Simulation summary

According to TASK, MgBeSn2P2As2 (P1) (+3% biaxial strain in the (001) plane) has a calculated band gap of 1.3 eV.
According to optPBE-vdW, LaPtAl4Ge2 (R-3m) has a mean atomic volume of 21 Å³ per atom.
According to r²SCAN, Ba2SrNBi (P4/mmm) has a wavenumber of the lowest-lying optical phonon at the Brillouin zone centre (negative if imaginary) of -36.74 cm^-1.
According to SevenNet-l3i5 (machine-learned potential), CO2 (C2) ((001) plane strained biaxially by -3%) has a strain energy of 14.16 meV/atom and a mean in-plane normal stress in the tension-positive convention of -8.130 GPa.
According to r²SCAN, Au2ZnSiS4 (Pmn21) (ε_biax = -3.6% in the (001) plane, all other strains zero) has a strain energy of 14.08 meV/atom and a mean in-plane normal stress in the tension-positive convention of -3.437 GPa.
At the GAM level, Hf5Se (C2/m) (constrained to the Hf5Te lattice) shows an average DOS within approximately ±0.2 eV of the Fermi level of 1.054 states/eV per atom.
At the PET-OMat-S (machine-learned potential) level, delta-WN (sheared by +1.8% between the [1-100] and [11-20] axes) shows a strain energy of 2.491 meV/atom and a shear stress of 3.909 GPa.
At the HSE06 level, SrCaCdAsSb (Cmc21) shows a calculated band gap of 1.2 eV.